{"compound": "Rh(211) (stepped surface) with Mg on one top-plane Rh site", "method": "rev-vdW-DF2", "h_Mg above the clean-surface top atomic plane [Å]": 0.25, "off-centre displacement of the magnesium atom [Å]": 0.26, "Mg–Rh NN distance [Å]": 2.76, "QTAIM charge of Mg [e]": 1.37, "maximum displacement of the host atoms [Å]": 0.08}